First-principles data

Within hybrid DFT (HSE06), orthorhombic silver thioarsenate (Pmn2₁) (under biaxial strain of +1% in the (100) plane) is found to have a maximum distance from Ag to its first-shell neighbors of 2.608 Å and an out-of-plane strain normal to (100) of -1.126 %. Within DFT (r2SCAN), orthorhombic BaYAgSe₃ (Cmcm) (under biaxial strain of -1% in the (001) plane) is found to have a maximum distance from Ag to its first-shell neighbors of 2.632 Å and an out-of-plane strain normal to (001) of 0.567 %. Within DFT (PBEsol), monoclinic Pt₂NiAgCo₈ (P2/m) (+2% [010] uniaxial strain) is found to have a maximum distance from Ag to its first-shell neighbors of 2.707 Å and a mean strain normal to the load axis of -0.794 %. Within DFT (r2SCAN), Sr3CaAg8 (C2) (at 2 GPa) is found to have a maximum distance from Ag to its first-shell neighbors of 3.479 Å and a volume change of -3.735 %. orthorhombic MgTiAg₄ (Cmmm) (+0.75% [100] uniaxial strain) was studied in DFT (r2SCAN), where its maximum distance from Ag to its first-shell neighbors equals 2.969 Å and its mean strain normal to the load axis equals -0.157 %. Within DFT (r2SCAN), orthorhombic Yb₂AgAuIn₄ (Amm2) is found to have a maximum distance from Ag to its first-shell neighbors of 3.256 Å. Ni4AgPdSn8 (C2/m) (-2% biaxial strain in the (001) plane) was studied in DFT (r2SCAN), where its maximum distance from Ag to its first-shell neighbors equals 2.870 Å and its out-of-plane strain normal to (001) equals 1.864 %. orthorhombic BaLuAgS₃ (Cmcm) was studied in DFT (r2SCAN), where its maximum distance from Ag to its first-shell neighbors equals 2.522 Å. orthorhombic V₆Cu₃Ag (Amm2) (under biaxial strain of +1% in the (100) plane) was studied in DFT (r2SCAN), where its maximum distance from Ag to its first-shell neighbors equals 3.044 Å and its out-of-plane strain normal to (100) equals -0.834 %. Within hybrid DFT (HSE06), monoclinic Ag₂CdGeSe₃Te (Cm) (+0.5% [100] uniaxial strain) is found to have a maximum distance from Ag to its first-shell neighbors of 2.777 Å and a mean strain normal to the load axis of -0.163 %. orthorhombic CuAg₃Mo₂Te₈ (F222) (under biaxial strain of -1% in the (010) plane) was studied in r2SCAN+rVV10, where its maximum distance from Ag to its first-shell neighbors equals 3.008 Å and its out-of-plane strain normal to (010) equals 0.631 %. Within hybrid DFT (HSE06), monoclinic Ag₂In₂STe₃ (C2) (under 6 GPa) is found to have a maximum distance from Ag to its first-shell neighbors of 2.845 Å and a volume change of -12.43 %. Within DFT (r2SCAN), wurtz-stannite AgCd₂GaS₄ (-3.6% [001] uniaxial strain) is found to have a maximum distance from Ag to its first-shell neighbors of 2.565 Å and a mean strain normal to the load axis of 1.210 %. K4CuAgSbBi (Cm) (+0.5% uniaxial strain along [001]) was studied in DFT (r2SCAN), where its maximum distance from Ag to its first-shell neighbors equals 3.313 Å and its mean strain normal to the load axis equals -0.136 %. Ag2O3 (Fdd2) (-2% biaxial strain in the (100) plane) was studied in DFT (r2SCAN), where its maximum distance from Ag to its first-shell neighbors equals 2.047 Å and its out-of-plane strain normal to (100) equals 1.556 %. Within DFT (r2SCAN), orthorhombic CuAgC₄N₆ (Amm2) is found to have a maximum distance from Ag to its first-shell neighbors of 2.039 Å. orthorhombic Pd₄Ag₅ (Immm) (under biaxial strain of -3% in the (100) plane) was studied in DFT (r2SCAN), where its maximum distance from Ag to its first-shell neighbors equals 2.957 Å and its out-of-plane strain normal to (100) equals 3.583 %. orthorhombic Au₂CuAgIn₄Te₈ (Amm2) (under biaxial strain of +1% in the (001) plane) was studied in DFT (r2SCAN), where its maximum distance from Ag to its first-shell neighbors equals 2.767 Å and its out-of-plane strain normal to (001) equals -1.356 %. Within DFT (r2SCAN), orthorhombic Nb₅Ag (Cmmm) (+0.8% [001] uniaxial strain) is found to have a maximum distance from Ag to its first-shell neighbors of 3.398 Å and a mean strain normal to the load axis of -0.294 %. monoclinic Ag₄Hg₂Sn₂SeS₃Te₄ (Cm) (under 2 GPa) was studied in DFT (PBEsol), where its maximum distance from Ag to its first-shell neighbors equals 2.788 Å and its volume change equals -5.115 %. C2H3AgClN (P21/m) (at 1.5 GPa) was studied in HSE06+D3, where its maximum distance from Ag to its first-shell neighbors equals 2.044 Å and its volume change equals -9.829 %. orthorhombic CoAg₂Ni₆Cu₆ (Fmm2) (under 6 GPa) was studied in DFT (PBEsol), where its maximum distance from Ag to its first-shell neighbors equals 2.671 Å and its volume change equals -3.049 %. Within DFT (r2SCAN), orthorhombic Pt₆Ag₂Zn (Fmmm) is found to have a maximum distance from Ag to its first-shell neighbors of 2.856 Å. Ag2GeSSe2 (Cmc21) was studied in hybrid DFT (HSE06), where its maximum distance from Ag to its first-shell neighbors equals 2.742 Å. Ag2GeS3 (Cc) (-3% biaxial strain in the (001) plane) was studied in DFT (PBEsol), where its maximum distance from Ag to its first-shell neighbors equals 2.566 Å and its out-of-plane strain normal to (001) equals 3.191 %. orthorhombic PdAgCuS₄ (Imma) was studied in DFT (r2SCAN), where its maximum distance from Ag to its first-shell neighbors equals 2.486 Å.